Computed values

Calculations on a freestanding 0.87-nm-thick (111)-oriented thin film of TiSi$_{2}$ [Fddd, No. 70] (shortest axis a, longest axis c, slab of 14 atomic planes terminated by Si on both sides, cut 0.28 Å above the next Si plane, top face carrying an ordered H layer at 4.4 atoms nm⁻², at 300 K with current in the [1$\bar{1}$0] direction, resolved by projection onto atom-centred spheres) with r²SCAN yield a layer-resolved ballistic conductance fraction (layer 12 from the top, Si plane) of 3.9 %, a layer-resolved ballistic conductance fraction (layer 13 from the top, Si plane) of 4.5 % and a layer-resolved ballistic conductance fraction (layer 14 from the top, Si plane) of 3.6 %.